Calculated properties

CoCu₄Al₂ (I4mm); HSE06; density of states within about 0.2 eV of the Fermi level: 0.307 states/eV per atom; spin polarisation near the Fermi level: -10.35 %; largest spin moment on one atom: 2.178 μB
NiCu₅ (Cmmm), at 5 GPa; AM05; density of states within about 0.2 eV of the Fermi level: 0.369 states/eV per atom